Computed values

r²SCAN+rVV10 predicts that monoclinic Y₃RuSb₆ [P2₁, No. 4] has a crystal density of 6.82 g/cm3, an energy relative to the most stable decomposition products of 93 meV/atom, an atomisation energy per atom of 4.49 eV per atom and a density of states at the Fermi level of 0.25 per eV per atom.
r²SCAN gives monoclinic Ba₂C [P2₁/c, No. 14] a crystal density of 4.41 g/cm3, an atomisation energy per atom of 3.33 eV per atom and a density of states at the Fermi level of 0.222 per eV per atom.
r²SCAN predicts that hexagonal Mn₃Ir₉B₄ [P-6m2, No. 187] has a crystal density of 16.12 g/cm3, an atomisation energy per atom of 6.45 eV per atom and a density of states at the Fermi level of 0.331 per eV per atom.
r²SCAN predicts that orthorhombic TaMn₂Fe₆ [Cmc2₁, No. 36] has a crystal density of 8.87 g/cm3, an atomisation energy per atom of 4.72 eV per atom and a density of states at the Fermi level of 0.57 per eV per atom.
HSE predicts that Ba2La4Al3Ti2WO18 [P-3] has a crystal density of 6.94 g/cm3.
optB86b-vdW predicts that rhombohedral GeMo₂Te₅ [R3m, No. 160] has a crystal density of 7.04 g/cm3 and an energy relative to the most stable decomposition products of 70 meV/atom.
r²SCAN gives monoclinic Zr₂Ti₂N₃ [C2/m, No. 12] a crystal density of 6.17 g/cm3, an energy relative to the most stable decomposition products of -19 meV/atom, an atomisation energy per atom of 6.78 eV per atom and a density of states at the Fermi level of 0.47 per eV per atom.
r²SCAN gives orthorhombic MoNi₂Cu [Pmmn, No. 59] a crystal density of 9.65 g/cm3, an energy relative to the most stable decomposition products of 18 meV/atom, an atomisation energy per atom of 4.73 eV per atom and a density of states at the Fermi level of 0.60 per eV per atom.
r²SCAN+U gives orthorhombic Cu₄SiO₆ [C222, No. 21] a crystal density of 5.22 g/cm3 and an energy relative to the most stable decomposition products of 67 meV/atom.
r²SCAN+rVV10 predicts that orthorhombic Cu₂HfRuS₅ [Pmn2₁, No. 31] has a crystal density of 6.23 g/cm3, an energy relative to the most stable decomposition products of 64 meV/atom and an atomisation energy per atom of 4.98 eV per atom.
r²SCAN predicts that orthorhombic TaRe₄C₅ [Amm2, No. 38] has a crystal density of 16.05 g/cm3, an energy relative to the most stable decomposition products of 176 meV/atom, an atomisation energy per atom of 7.64 eV per atom and a density of states at the Fermi level of 0.33 per eV per atom.
r²SCAN gives tetragonal CaAgCuCl₄ [P4₁22, No. 91] a crystal density of 3.59 g/cm3, an energy relative to the most stable decomposition products of 36 meV/atom and an atomisation energy per atom of 3.50 eV per atom.